formula  system  theory  remark  result
reaction of adsorbed HCOOH with adsorbed F to give adsorbed HCOO and adsorbed HF on Ir(111) pre-covered with 11.6 F atoms per nm²  cell cross-section 1.03 nm^2  rev-vdW-DF2  this method missed its lab check on clean surfaces' barriers; only an estimate, as no saddle converged  ΔE‡ from the separately adsorbed reactants 0.59 eV; ΔE$_{a}$,app (covered − clean), with gas-phase reference states -0.09 eV
step in which adsorbed RhCl3 and adsorbed B react to give adsorbed RhCl2 and adsorbed BCl on Rh(111)  -  optB88-vdW//rev-vdW-DF2  the same calculation in rev-vdW-DF2 missed its lab check  ΔE‡ from the separately adsorbed reactants 0.46 eV
the reaction MoH2Cp2* + O* → MoH2(cyclo[CCHCHCHCH])(Cp)* + OH* on Mo(110) precovered with 11.4 O per nm²  1.75 nm² cell  r²SCAN+rVV10//rev-vdW-DF2  the same calculation in rev-vdW-DF2 missed its lab check on clean surfaces' barriers; the layer rearranges into a lower form than its reference; the layer has a lower arrangement that the search missed; the layer rearranges into a higher form than its reference, and a lower one may exist  ΔE‡ from the separately adsorbed reactants 1.51 eV
reaction Ni(Cp)* + H* → Ni* + CpH* on Ni/Si-terminated NiSi(111)  -  r²SCAN+rVV10//rev-vdW-DF2  the same calculation in rev-vdW-DF2 missed its lab check; the saddle is only one stage's, and another may be higher; DFT didn't follow the whole path  ΔE‡ from the separately adsorbed reactants 1.72 eV